Calculated properties

crystal; symmetry; theory; result; measured
D1a MoNi₄; -; r²SCAN; "a 5.671 angstrom; unit-cell parameter c 3.521 angstrom; mass density 9.699 g/cm3; average nearest-neighbor distance ⟨d_NN⟩ 2.507 angstrom; shortest interatomic distance d_min 2.505 angstrom"; a = 5.724, c = 3.564 Å (tetragonal, X-ray diffraction)
CsNaSe; P4/nmm; HSE06; "calculated width of the largest electronic gap close to E_F 3.016 eV; calculated highest occupied to lowest unoccupied eigenvalue gap 3.016 eV"; -